Simulation summary

crystal; space group; system; theory; mean-field Néel temperature by linear response [K]
CoCsO2; I-42d, #122; transition: Néel; PBE+U linear response, mean field; 1145